## PdAg2Al6 (space group Immm, orthorhombic)
DFT-r2SCAN results
states at the Fermi level: 0.32 per eV per atom

## RhZn2 (space group Cmcm, orthorhombic)
DFT-r2SCAN results
states at the Fermi level: 0.21 per eV per atom

## PdGe12Si16P3 (space group P1, triclinic)
DFT-r2SCAN results
states at the Fermi level: 0.12 per eV per atom

## SrPd2Al9 (space group I4_1/amd, tetragonal)
DFT-r2SCAN results
states at the Fermi level: 0.39 per eV per atom

## Ca2Pt3CuSn4 (space group P-4m2, tetragonal)
DFT-r2SCAN results
states at the Fermi level: 0.40 per eV per atom

## CrRh4Ga3 (space group R-3m, rhombohedral)
DFT-r2SCAN results
states at the Fermi level: 0.37 per eV per atom

## LaCo3Si2 (space group Imma, orthorhombic)
DFT-r2SCAN results
states at the Fermi level: 0.24 per eV per atom

## Ba6Pd2TlBr3 (space group C2/m, monoclinic)
r²SCAN+rVV10 results
states at the Fermi level: 0.48 per eV per atom

## ThSc3Ru4 (space group R-3m, rhombohedral)
DFT-r2SCAN results
states at the Fermi level: 0.41 per eV per atom

## Mg3Ge2 (space group P4_32_12, tetragonal)
DFT-r2SCAN results
states at the Fermi level: 0.25 per eV per atom

## MnIr3 (space group C2/m, monoclinic)
DFT-r2SCAN results
states at the Fermi level: 0.68 per eV per atom

## V2W4Mo3 (space group P-3m1)
DFT-r2SCAN results
states at the Fermi level: 0.44 per eV per atom

## V2Co3Pt4 (space group C2/m, monoclinic)
DFT-r2SCAN results
states at the Fermi level: 0.78 per eV per atom

## Ca4PdZn3 (space group Pmm2, orthorhombic)
DFT-r2SCAN results
states at the Fermi level: 0.66 per eV per atom

## manganese distannide (space group I4/mcm, tetragonal)
DFT-r2SCAN results
states at the Fermi level: 0.36 per eV per atom

## Ag6Zn4Al (space group Cmcm)
DFT-r2SCAN results
states at the Fermi level: 0.22 per eV per atom

## Co3Ni12Al (space group P4/mmm, tetragonal)
DFT-r2SCAN results
states at the Fermi level: 0.87 per eV per atom

## LaMgCu17 (space group R3m, rhombohedral)
DFT-r2SCAN results
states at the Fermi level: 0.31 per eV per atom

## Ca5(AsO4)3(O2) (space group P6_3/m, hexagonal)
DFT-r2SCAN results
states at the Fermi level: 0.050 per eV per atom

## ZrCoAl (space group Pnma)
DFT-r2SCAN results
states at the Fermi level: 0.65 per eV per atom

## Li4AgNp3Se8 (space group R-3m, rhombohedral)
DFT-r2SCAN results
states at the Fermi level: 0.23 per eV per atom

## Ca2MnPt2 (space group Immm)
DFT-r2SCAN results
states at the Fermi level: 0.47 per eV per atom

## BaCu2BSe4 (space group I-42m)
DFT-r2SCAN results
states at the Fermi level: 0.60 per eV per atom

## niobium ditelluride (space group R-3m, rhombohedral)
r²SCAN+rVV10 results
states at the Fermi level: 0.38 per eV per atom